First-principles data

[DLPNO-CCSD(T)/CBS//B3LYP-D4 plus ωB97M-V/SMD solvation] aqueous reaction of water with the SiGeSn model cluster SiF₃-SnH₃ that breaks the Si–Sn bond, in neat water with 3 additional explicit waters, associative route (remark: this method missed its lab check): Gibbs energy of the reactant complex relative to the separated reactants (25 °C) = 26.9 kJ/mol, Gibbs energy of the first transition state relative to the separated reactants (Si-O forms, 25 °C) = 36.3 kJ/mol, Gibbs energy of the first intermediate relative to the separated reactants (adduct, 25 °C) = 26.4 kJ/mol, Gibbs energy of the second intermediate relative to the separated reactants (adduct, 25 °C) = 29.8 kJ/mol, Gibbs energy of the third transition state relative to the separated reactants (Si-Sn breaks, 25 °C) = 65.4 kJ/mol, Gibbs energy of the third intermediate relative to the separated reactants (with the bond broken and a new group on the center, 25 °C) = 37.6 kJ/mol
[ωB97M-V/SMD//B3LYP-D4] aqueous cleavage of the Si-O bond of Si(OH)3-OB(OH)3⁻ (a cluster model of borosilicate glass) by water, in neat water with 3 additional explicit waters, associative route (remark: this method missed its lab check): Gibbs energy of the reactant complex relative to the separated reactants (25 °C) = -3.0 kJ/mol, Gibbs energy of the first intermediate relative to the separated reactants (adduct, 25 °C) = 72.0 kJ/mol, Gibbs energy of the second transition state relative to the separated reactants (2 H transfers, 25 °C) = 102.7 kJ/mol, Gibbs energy of the second intermediate relative to the separated reactants (adduct, 25 °C) = 47.1 kJ/mol, Gibbs energy of the third transition state relative to the separated reactants (Si-O breaks, 25 °C) = 50.0 kJ/mol, Gibbs energy of the product complex relative to the separated reactants (25 °C) = 4.6 kJ/mol
[r2SCAN-D4/SMD//B3LYP-D4] HF-induced Si–Si bond scission in the silicon model cluster Si(SiH₃)F₂–SiH₃ in the aqueous phase, 1 further explicit water, etchant at 1 mol/L, direct path with no adduct (remark: this method missed its lab check): Gibbs energy of the reactant complex relative to the separated reactants (25 °C) = 19.8 kJ/mol, Gibbs energy of the transition state relative to the separated reactants (Si-F forms, Si-Si breaks and 2 H transfers, 25 °C) = 106.3 kJ/mol, Gibbs energy of the product complex relative to the separated reactants (25 °C) = -97.5 kJ/mol
[LC-ωPBE-D3(BJ)/SMD//B3LYP-D4] aqueous cleavage of the Si-C bond of Si(OH)3-CH=CH2 (a cluster model of a low-k film, as made or after a plasma) by OH⁻, extra explicit waters: 3, etchant: 1 M, mechanism: associative (remark: this method missed its lab check): Gibbs energy of the reactant complex relative to the separated reactants (25 °C) = -2.8 kJ/mol, Gibbs energy of the first transition state relative to the separated reactants (Si-O forms, 25 °C) = 55.4 kJ/mol, Gibbs energy of the intermediate relative to the separated reactants (adduct, 25 °C) = 35.2 kJ/mol, Gibbs energy of the second transition state relative to the separated reactants (Si-C breaks and H transfer, 25 °C) = 116.8 kJ/mol, Gibbs energy of the product complex relative to the separated reactants (25 °C) = -92.8 kJ/mol
[ωB97M-V/C-PCM//B3LYP-D4] H₃PO₄-assisted hydrolysis of the Si–Si bond in the silicon cluster model Si(OH)₃-SiH₃ in aqueous solution, extra explicit waters: 3, etchant: 1 M, mechanism: associative (remark: this method missed its lab check): Gibbs energy of the reactant complex relative to the separated reactants (25 °C) = 31.9 kJ/mol, Gibbs energy of the intermediate relative to the separated reactants (adduct, 25 °C) = 86.3 kJ/mol, Gibbs energy of the second transition state relative to the separated reactants (Si-Si breaks and 3 H transfers, 25 °C) = 104.3 kJ/mol, Gibbs energy of the product complex relative to the separated reactants (25 °C) = -84.7 kJ/mol
[PBE0-D3(BJ)/SMD//B3LYP-D4] the aqueous cleavage of the Ti-O bond of Ti(OH)3-OSi(OH)3 (a cluster model of a silicate of Ti) by HF, 3 further explicit waters, etchant at 1 mol/L, a path on which the metal first binds the new group (remark: this method missed its lab check; includes the metal's uptake of water; the metal may hold too few waters; forms with a further bridge, which can be much lower, were left out): Gibbs energy of the reactant complex relative to the separated reactants (25 °C) = 3.9 kJ/mol, Gibbs energy of the first transition state relative to the separated reactants (Ti-F forms and H transfer, 25 °C) = 12.7 kJ/mol, Gibbs energy of the first intermediate relative to the separated reactants (with the bond whole and a new group other than water on the metal, 25 °C) = -28.6 kJ/mol, Gibbs energy of the second transition state relative to the separated reactants (H transfer, 25 °C) = 3.9 kJ/mol, Gibbs energy of the second intermediate relative to the separated reactants (with the bond whole and a new group other than water on the metal, 25 °C) = 1.6 kJ/mol, Gibbs energy of the third transition state relative to the separated reactants (Ti-O breaks, 25 °C) = 4.0 kJ/mol
[DLPNO-CCSD(T)/CBS//B3LYP-D4 plus ωB97M-V/SMD solvation] Si-N bond-breaking reaction in wet etching of silicon nitride by aqueous F⁻ (cluster model Si(NH₂)₂F-NHSiH₃), extra explicit waters: 2, etchant: 1 M, mechanism: associative (remark: this method missed its lab check): Gibbs energy of the reactant complex relative to the separated reactants (25 °C) = 26.0 kJ/mol, Gibbs energy of the first transition state relative to the separated reactants (Si-O forms and H transfer, 25 °C) = 78.5 kJ/mol, Gibbs energy of the first intermediate relative to the separated reactants (adduct, 25 °C) = 40.3 kJ/mol, Gibbs energy of the second transition state relative to the separated reactants (2 H transfers, 25 °C) = 54.3 kJ/mol, Gibbs energy of the second intermediate relative to the separated reactants (adduct, 25 °C) = -8.4 kJ/mol, Gibbs energy of the third transition state relative to the separated reactants (Si-F forms, 25 °C) = 61.0 kJ/mol
[r2SCAN-D4/SMD//B3LYP-D4] Ge–Si bond-breaking reaction in the etching of SiGe by aqueous HF₂⁻ with NH₄⁺, modeled by the Ge(SiH₃)(OH)₂-SiH₃ cluster, 3 additional explicit water molecules, 1 M preassociated etchant, associative pathway (remark: this method missed its lab check): Gibbs energy of the reactant complex relative to the separated reactants (25 °C) = 6.1 kJ/mol, Gibbs energy of the first transition state relative to the separated reactants (Ge-F forms, 25 °C) = 42.3 kJ/mol, Gibbs energy of the first intermediate relative to the separated reactants (adduct, 25 °C) = 25.9 kJ/mol, Gibbs energy of the second transition state relative to the separated reactants (Ge-Si breaks, 25 °C) = 127.8 kJ/mol, Gibbs energy of the second intermediate relative to the separated reactants (with the bond broken and a new group on the center, 25 °C) = 126.0 kJ/mol, Gibbs energy of the third transition state relative to the separated reactants (H transfer, 25 °C) = 118.1 kJ/mol
[PBE0-D3(BJ)/SMD//B3LYP-D4] aqueous cleavage of the B-O bond of B(OH)2-OH by H2O2 (keeping its O-O bond), extra explicit waters: 3, etchant: 1 M, mechanism: associative (remark: this method missed its lab check): Gibbs energy of the reactant complex relative to the separated reactants (25 °C) = 20.2 kJ/mol, Gibbs energy of the first intermediate relative to the separated reactants (adduct, 25 °C) = 56.9 kJ/mol, Gibbs energy of the second intermediate relative to the separated reactants (adduct, 25 °C) = 49.3 kJ/mol, Gibbs energy of the third transition state relative to the separated reactants (B-O breaks, 25 °C) = 56.7 kJ/mol, Gibbs energy of the product complex relative to the separated reactants (25 °C) = 24.9 kJ/mol
[LC-ωPBE-D3(BJ)/SMD//B3LYP-D4] Si-N bond-breaking reaction in wet etching of silicon nitride by aqueous HF plus H₃O⁺ (cluster model Si(OH)₃-N(SiH₃)₂), 3 additional explicit water molecules, 1 M preassociated etchant, associative pathway (remark: this method missed its lab check): Gibbs energy of the reactant complex relative to the separated reactants (25 °C) = 26.9 kJ/mol, Gibbs energy of the first transition state relative to the separated reactants (Si-F forms and 2 H transfers, 25 °C) = 57.3 kJ/mol, Gibbs energy of the intermediate relative to the separated reactants (adduct, 25 °C) = 3.3 kJ/mol, Gibbs energy of the second transition state relative to the separated reactants (Si-N breaks, 25 °C) = 22.1 kJ/mol, Gibbs energy of the product complex relative to the separated reactants (25 °C) = -25.2 kJ/mol
[LC-ωPBE-D3(BJ)/SMD//B3LYP-D4] aqueous reaction in which F⁻ breaks the Ge-Ge bond of the Ge model cluster Ge(GeH₃)₂(OH)-GeH₃, 1 M etchant, +3 explicit H2O, direct reaction, no adduct formed (remark: this method missed its lab check): Gibbs energy of the reactant complex relative to the separated reactants (25 °C) = 29.3 kJ/mol, Gibbs energy of the intermediate relative to the separated reactants (with the bond broken and a new group on the center, 25 °C) = 132.0 kJ/mol, Gibbs energy of the second transition state relative to the separated reactants (H transfer, 25 °C) = 143.0 kJ/mol, Gibbs energy of the product complex relative to the separated reactants (25 °C) = 61.9 kJ/mol
[r2SCAN-D4/SMD//B3LYP-D4] aqueous cleavage of the Si-O bond of Si-OH at a corner of the cage Si4O6, whose other corners bear H (a cluster model of SiO2) by HF, extra explicit waters: 3, etchant: 1 M, mechanism: associative (remark: this method missed its lab check): Gibbs energy of the reactant complex relative to the separated reactants (25 °C) = 18.3 kJ/mol, Gibbs energy of the first transition state relative to the separated reactants (Si-F forms, 25 °C) = 37.8 kJ/mol, Gibbs energy of the first intermediate relative to the separated reactants (adduct, 25 °C) = 18.5 kJ/mol, Gibbs energy of the second transition state relative to the separated reactants (H transfer, 25 °C) = 20.1 kJ/mol, Gibbs energy of the second intermediate relative to the separated reactants (adduct, 25 °C) = 15.2 kJ/mol, Gibbs energy of the third transition state relative to the separated reactants (Si-O forms, 25 °C) = 32.7 kJ/mol